compound & symmetry & system & theory & remark & result \\
\hline
bare ($\bar{1}$11)-oriented monoclinic ZrO$_2$ surface & - & ordered monolayer of the sulfonic acid C4H10O3S (R-SO3H → RSO3* + H*, R = butyl, H* on a surface anion), packing density 4.51 molecules/nm², 2 per supercell & rev-vdW-DF2 & - & number of gauche defects in the tails 0 per cell; mean count of surface attachment bonds 1.5 per molecule; average O–Zr bond length (molecule–surface) 2.20 Å \\
amorphous indium gallium zinc oxide with an atomic ratio of In:Ga:Zn = 3:1:1 & - & O atom (neighbours Zn at 1.84 Å (which has 3 O), Zn at 1.89 Å (4 O), In at 2.07 Å (5 O); 2.65 Å from the defect) at an O vacancy (charge 0; the missing O was bonded to 3 In and 1 Zn; nearest metals In at 1.8 Å, In at 2.1 Å, Zn at 2.4 Å, In at 2.4 Å and Ga at 2.9 Å), smeared by 1 eV, energy axis anchored to the peak position measured for ZnO & r2SCAN with a full core hole & not checked against measurements; a learned potential made the glass & absolute height of the 1st of 4 peaks in the oxygen K-edge absorption spectrum 0.92 Mb; X-ray absorption cross-section σ at the 2nd of 4 O K-edge peaks 1.00 Mb; O K-edge NEXAFS cross section at the 3rd of 4 maxima 0.35 Mb; σ$_{peak}$ (O K-edge, peak 4 of 4) 0.61 Mb \\
clean (110) surface of molybdenum & - & band of the antisymmetric N-C stretch of CH3 bonded to N (mixed with the rock of CH3 bonded to N; one mode per cell) at the reacting site after the step SiMe3(NMe2) → SiMe3* + NMe2*, slab model with a cell area of 1.1 nm² & rev-vdW-DF2 & the product may have lower forms & average length of the stretching bonds 1.473 Å \\
cubic indium(III) arsenide & F$\bar{4}$3m, cubic & under uniaxial tension along [211], all other stress components relaxed & r²SCAN & - & ε$_{trans}$ along [01$\bar{1}$] at ε$_{axial}$ = +1% -0.3 %; ε$_{trans}$ along [01$\bar{1}$] at ε$_{axial}$ = +2.5% -0.9 %; ε$_{trans}$ along [01$\bar{1}$] at ε$_{axial}$ = +5% -1.6 %; ε$_{trans}$ along [01$\bar{1}$] at ε$_{axial}$ = +7.5% -2.2 %; ε$_{trans}$ along [01$\bar{1}$] at ε$_{axial}$ = +10% -2.7 %; ε$_{trans}$ along [01$\bar{1}$] at ε$_{axial}$ = +12.5% -3.1 % \\
one Nb atom on free-standing monolayer 1T-TiS2 with two S vacancies, one in each face and as close as they can be & - & - & r2SCAN+rVV10 & not checked against measurements; the empty opening is metastable; a trap on the path costs more to leave; assumes that the spin changes freely & ΔE‡ for passage through the sheet, relative to the landing site 0.63 eV \\
O vacancy with added H and F near the interface of orthorhombic Hf0.5Zr0.5O2(100) on amorphous SiO2 & - & 0.3 Å from interface 1, on the orthorhombic Hf$_{0.5}$Zr$_{0.5}$O$_2$ side & HISS & one site in one model; not checked against measurements & passivation reaction energy (negative if exothermic) exchanging atoms with H2 molecules and F2 molecules (Fermi level at mid-gap of orthorhombic Hf0.5Zr0.5O2) -4.37 eV; passivation reaction energy (negative if exothermic) from HF (Fermi level at mid-gap of orthorhombic Hf0.5Zr0.5O2) -1.33 eV \\
Zn-for-Ru substitution in amorphous Ru$_{50}$Ta$_{50}$ & - & site average & PBEsol on r2SCAN geometries & not checked against measurements; a learned potential made the glass; only 2 sites gave a value; sites were chosen for an easy hop of the host's atom & binding energy to a neighboring Ru vacancy (positive = attractive) -0.12 eV; migration barrier into a neighboring Ru vacancy 0.49 eV \\
Al-terminated θ-CuAl2(110) / 7 atomic planes of Ti-terminated rock-salt TiN(111) / Al-terminated θ-CuAl2(110) junction & - & layers given from bottom to top, coincidence supercell of 7:19:7 surface cells, strain ≤ 1.8%, close-packed directions rotated by 10° then 10° from one crystal to the next & PBEsol + Landauer transport & the same calculation in r2SCAN missed its lab check on sharp joins of pure metals; an idealized interface; a lead's crystal is distorted beside the interface; may not be converged & Sharvin-corrected specific resistance 4.57 fΩ m² \\